rhombohedral SrHfP2(11-20) surface [R3m], 5.7-Å-thick slab | LDA | ionization energy 3.54 eV
wolframite-type ScNbO4 [P2/c], Y replacing Nb, 1 of 4 replaced | TM | net spin moment of the cell 1.999 μB | largest spin moment on one atom 0.274 μB
orthorhombic Ti3AuC [Cmcm], neutral Au vacancy, supercell size: 30 atoms | r2SCAN | mean outward shift of the defect site's first shell of neighbours -0.025 Å | largest shift of a host atom 0.077 Å
MgVN2 [R-3m], (10-10) surface, 6.7 Å film | mBEEF | electron affinity 4.49 eV
monoclinic ZrVSe4(001) surface [P2_1], 13.1-Å-thick slab | PBEsol | work function 4.46 eV
UBiTe [P4/nmm] | LDA | density of states within about 0.4 eV of the Fermi level 2.440 states/eV per atom | spin polarisation near the Fermi level 86.14 % | largest spin moment on one atom 2.365 μB
21R-SiC, Pd replacing Si (site 7 of 7), 4.76% Pd doping | HSE06 (remark: doubtful: this method may have relaxed the cell to another structure than the given one) | calculated widest gap near the Fermi level 0.636 eV | calculated gap between filled and empty levels 0.636 eV; vs experiment: undoped SiC (21R, R3m): band gap 2.86 eV (4.2 K, indirect, exciton gap (exciton binding energy not added))
monoclinic SbAsTe3 [C2/m], Si replacing Sb, 1 of 6 replaced | LDA (remark: doubtful: it includes the strain energy of another functional's geometry) | substitution energy 0.62 eV
InAlS3 [C2/m], sheet, 2 layers | optPBE-vdW | electron affinity 5.60 eV
tetragonal Sr5Si2As [I4/mcm], neutral Si vacancy, supercell size: 32 atoms | MS-PBEl | density of states within about 0.4 eV of the Fermi level 0.383 states/eV per atom
tetragonal CaMgIn [I4/mmm] | r2SCAN | lattice constant a 4.565 Å | lattice constant c 16.23 Å
rhombohedral In3Se4 [R-3m], Al replacing In (3-fold site), 1 of 12 replaced | LDA (remark: doubtful: it includes the strain energy of another functional's geometry) | substitution energy -0.56 eV
Ti4NbCN4 [I4/mmm], (110) surface, 8.5 Å film | HSE06 | density of states within about 0.2 eV of the Fermi level 0.295 states/eV per atom
trigonal SrCaSi4(11-20) surface [P-3m1], 3.9-Å-thick slab | PBEsol | surface energy 0.88 J/m2
Pd3AuSb8 [R-3] | optB88-vdW | density of states within about 0.4 eV of the Fermi level 0.357 states/eV per atom
orthorhombic Co3Ni5 [Pmm2], neutral Ni vacancy (site 3 of 5), supercell size: 32 atoms | PBEsol | density of states within about 0.4 eV of the Fermi level 1.215 states/eV per atom | spin polarisation near the Fermi level -64.51 % | net spin moment of the cell 32.09 μB | largest spin moment on one atom 1.766 μB